Calculated properties

| Crystal | Symmetry | Case | Theory | Result |
|---|---|---|---|---|
| CeRu2P2 | I4/mmm | (001) surface, ending in half a plane of Ce over P | DFT-r2SCAN | on-site magnetic moment μ of the outermost Ce atoms 0.98 Bohr magnetons |
| rutile NiF2 | P42/mnm | (110) surface, ending in F over Ni2F2 | r²SCAN+U | on-site magnetic moment μ of the outermost Ni atoms 1.73 Bohr magnetons |
| SrCaMn2O6 | Pmc21 | (110) surface, ending in O over half a plane of Mn and O | r²SCAN+U | on-site magnetic moment μ of the outermost Mn atoms 1.47 Bohr magnetons |
| monoclinic nickel titanium sulfide NiTi2S4(100) surface | C2/m | terminated by half a layer of Ni over 2 S | DFT-r2SCAN | on-site magnetic moment μ of the outermost Ni atoms 0.19 Bohr magnetons; on-site magnetic moment μ of the outermost Ti atoms 0.21 Bohr magnetons |
| monoclinic AgNi(CO3)2(11-1) surface | C2/c | terminated by O over O and Ag | r²SCAN+U | on-site magnetic moment μ of the outermost Ag atoms 0.22 Bohr magnetons; on-site magnetic moment μ of the outermost Ni atoms 1.69 Bohr magnetons |
| monoclinic zinc ruthenium oxide ZnRuO4(001) surface | P2/c | terminated by O over O | DFT-r2SCAN | on-site magnetic moment μ of the outermost Ru atoms 0.44 Bohr magnetons |
| CaFeO2Cl | C2/m | (20-1) surface, ending in OCl over Fe | r²SCAN+U | on-site magnetic moment μ of the outermost Fe atoms 3.76 Bohr magnetons |
| triclinic ordered W0.5Mo0.5O2(100) surface | P-1 | terminated by half a layer of Mo over O | DFT-r2SCAN | on-site magnetic moment μ of the outermost Mo atoms 0.96 Bohr magnetons |
| monoclinic KMnF4·H2O(11-1) surface | C2/c | terminated by H over K | r²SCAN+U | on-site magnetic moment μ of the outermost Mn atoms 3.25 Bohr magnetons |
| GaVO3 | P63/mmc | (0001) surface, ending in half a plane of GaO over O | r²SCAN+U | on-site magnetic moment μ of the outermost V atoms 1.58 Bohr magnetons |
| orthorhombic magnesium iron fluoride MgFeF4(100) surface | Cmmm | terminated by F over MgFeF2 | r²SCAN+U | on-site magnetic moment μ of the outermost Fe atoms 3.42 Bohr magnetons |
| tau1-Fe3Al3Si2(10-1) surface | - | terminated by FeSi over Al | DFT-r2SCAN | on-site magnetic moment μ of the outermost Fe atoms 2.58 Bohr magnetons |
| Mo4CrSi3 | I4/mcm | (100) surface, ending in Mo over Si | DFT-r2SCAN | on-site magnetic moment μ of the outermost Cr atoms 2.06 Bohr magnetons |
| monoclinic chromium tin selenide CrSnSe3(001) surface | P2_1/m | terminated by Se over Se and Sn | r²SCAN+rVV10 | on-site magnetic moment μ of the outermost Cr atoms 2.98 Bohr magnetons |
| monoclinic magnesium nickel oxide Mg2NiO3(131) surface | C2/m | terminated by Mg2NiO3 over Mg2NiO3 | r²SCAN+U | on-site magnetic moment μ of the outermost Ni atoms 1.68 Bohr magnetons |
| orthorhombic MnNiGe(210) surface | - | terminated by Ge over Mn | DFT-r2SCAN | on-site magnetic moment μ of the outermost Mn atoms 3.80 Bohr magnetons |